{"formula": "Pd4Ag3Bi", "sg": "I4/mmm", "xc": "DFT-r2SCAN", "Pd 4d orbital occupancy per atom": 9.4, "mean energy of the filled palladium 4d states measured from the Fermi level [eV]": -2.56, "Ag 4d orbital occupancy per atom": 9.8, "mean energy of the filled silver 4d states measured from the Fermi level [eV]": -4.49, "Bi 6s orbital occupancy per atom": 1.7, "mean energy of the filled bismuth 6s states measured from the Fermi level [eV]": -11.57}
{"formula": "CS5Ta4", "sg": "C2/m, monoclinic", "xc": "DFT-r2SCAN", "real dielectric function ε1(633 nm)": 12, "ε2 at 633 nm": 15}
{"formula": "Ca2InLaO", "sg": "P4/mmm, tetragonal", "xc": "DFT-r2SCAN", "bare plasma frequency ωpl [eV]": 1.00, "rms Fermi velocity ⟨v_F²⟩^(1/2) [×10⁵ m/s]": 2.49, "ρλ [×10⁻¹⁶ Ω m²]": 145, "min. plasma freq. [eV]": 0.59, "maximum plasma frequency [eV]": 1.15, "resistivity × MFP along the best axis [×10⁻¹⁶ Ω m²]": 117}
{"formula": "Y2SnSe4", "sg": "C2/m", "xc": "r²SCAN+rVV10", "electron band mass [mₑ]": 0.50}
{"formula": "GeP2", "sg": "Pa-3, cubic", "xc": "DFT-r2SCAN", "volume-normalised absorption cross-section of a small spherical particle in water over 400–700 nm [μm²/μm³]": 9.8, "volume-normalised absorption cross-section of a small spherical particle in water over 700–1350 nm [μm²/μm³]": 6.0}
{"formula": "CoGe2Ni", "sg": "Pmc2_1, orthorhombic", "xc": "DFT-r2SCAN", "magnetic moment per atom [μB per atom]": 0.00}
{"formula": "K2NaAgSe2", "sg": "Ibam", "xc": "r²SCAN+rVV10", "hole mass parallel to the c-axis [mₑ]": 0.88, "effective mass of holes in the a direction [mₑ]": 1.2}
{"formula": "Ag2BaF6Mg", "sg": "P2_1/c, monoclinic", "xc": "r²SCAN shifted to the HSE06 gap", "long-wavelength limit of the optical refractive index n∞": 1.58, "optical permittivity ε_opt": 2.51, "index of refraction n for 589 nm light": 1.60, "double refraction at long wavelengths": 0.011, "birefringence Δn at 589 nm": 0.013, "Abbe number": 59}